DFT results

Task: estimate the r²SCAN result for Al3TaW3N8 (No. 63).
Answer: formation energy -1.1 eV per atom

Measurements on P4O6 (P21/m) find a formation enthalpy of -1640.1 kJ/mol (298 K).
Q: What does HSE06+D3 give for P2O3 (No. 2)?
A: The formation energy is -1.7 eV per atom.